DFT results

crystal  symmetry  case  method  result
CoWP  #62  [010]–[001] shear strain: +1.2%  PET-MAD-S 1.6 (machine-learned potential)  energy relative to the unstrained structure 0.496 meV atom⁻¹; stress in shear 1.125 GPa
HfZr2SnO8  Amm2  -  PBEsol  unit-cell parameter a 3.557 Å; b 7.193 Å; unit-cell edge length c 10.47 Å; D_calc 7.533 g cm⁻³; average nearest-neighbour interatomic distance 2.049 Å; d_min(Sn–first shell) 2.041 Å
Hf2TiNb4N7  Imm2  +3.38% shear strain between [100] and [001]  PBEsol  average nearest-neighbour interatomic distance 2.140 Å; d_min(Hf–first shell) 2.142 Å; first-shell Hf bond distance (max.) 2.217 Å
Pt₂SSe₃  -  nanosheet, ε_biax = +1.2% in plane  PBE  average nearest-neighbour interatomic distance 2.480 Å; height difference Δz between the highest and lowest atoms 2.644 Å; d_min(Pt–first shell) 2.425 Å; first-shell Pt bond distance (max.) 2.554 Å
Cs₂PtC₂  #164  +4.5% [0001] uniaxial strain, lateral dimensions fixed  PET-OMat-S (machine-learned potential)  energy relative to the unstrained structure 44.35 meV atom⁻¹; tension-positive uniaxial stress 9.693 GPa
Li5Ni2Mn5O12  C2  -  PBE+U  mean atomic volume 9.3 Å³ per atom
Al3B5N8  Pmm2  at 1 GPa  HSE06@PBE  calculated minimum direct band gap 4.927 eV
Mn₂NiHgAl₄  #47  -  PBEsol  net magnetization 0.53 μB per atom
YSc2In2N5  Amm2  -  PBEsol  average electron effective mass 0.28 m_e
Sr₂NbSnO₆  #123  -  r2SCAN  formation enthalpy -2.75 eV/atom
NbMoS₂Se₂  #156  biaxially strained by -3.6% in the (0001) plane  PBE+D3(BJ)  unit-cell parameter a 3.168 Å; unit-cell edge length c 12.47 Å; D_calc 6.293 g cm⁻³; average nearest-neighbour interatomic distance 2.452 Å; d_min(Se–first shell) 2.519 Å; first-shell Se bond distance (max.) 2.567 Å
CuBiBr₂I₂  #10  under 1.5 GPa pressure  PET-OMAD-S+D3(BJ) (machine-learned potential)  mean atomic volume 27.6 Å³ per atom
Cd₂MgSeTe₂  #156  biaxially strained by +1% in the (0001) plane  PBE  calculated minimum direct band gap 0.508 eV
Na₂TeO₃  #28  +1.5% [100] uniaxial strain, lateral dimensions fixed  PET-OMAD-S (machine-learned potential)  energy relative to the unstrained structure 1.011 meV atom⁻¹; tension-positive uniaxial stress 1.374 GPa
SrPbPI  -  sheet  PBEsol  minimum optical phonon frequency ω_min at the Γ point (imaginary modes negative) 50.92 cm⁻¹
GeSc₂SeTe₃  #44  biaxially strained by -1.2% in the (001) plane  PBE  energy relative to the unstrained structure 3.310 meV atom⁻¹; half-trace of the in-plane stress tensor (compression negative) -1.565 GPa